Calculated properties

At the PET-OMat-S (machine-learned potential) level, MgZn2O3 in Cm (+1.6% biaxial strain in the (001) plane) shows an average volume per atom of 12.5 Å³/atom.

According to HSEsol, GaAl3B2As6 in Cm (-1% biaxial strain in the (001) plane) has a theoretical band gap of 1.01 eV.

According to GFN1-xTB (tight binding), InGa2N3 in C222 has a total-energy difference E − E(ordered I-4m2) of -6.807 meV atom⁻¹.

At the GGA-PBEsol level, HfZr3O8 in Pm (+2.4% biaxial strain in the (001) plane, other dimensions held) shows a hole effective mass (harmonic mean over directions) of 2.543 m_0, a strain energy E_s of 14.45 meV atom⁻¹ and an average of the two in-plane principal stresses (tension taken as positive) of 8.150 GPa.